| crystal | system | theory | remark | result |
|---|---|---|---|---|
| N2H4* + Cl* → NH2NH* + HCl* over Rh(111) at an Cl precoverage of 6.0 per nm² | supercell area of 1.01 nm² | rev-vdW-DF2 | this method missed its lab check on clean surfaces' barriers | E_act vs. separately adsorbed reactants 1.49 eV; transition-state energy relative to the separately adsorbed products 0.61 eV; ETS(covered) − ETS(clean), both relative to the gas phase 0.36 eV |
| reaction Al(CH3CH(CH2)CH3)3* + TiCpCl3* → Al(CH3CH(CH2)CH3)3Cl* + TiCpCl2* on Al-terminated γ-TiAl(110) | - | RPBE//rev-vdW-DF2 | may include the slab's own magnetism; the program warned about an electronic state; a lower minimum lies just before the saddle; only an estimate, as no saddle converged | E_act vs. separately adsorbed reactants 1.46 eV |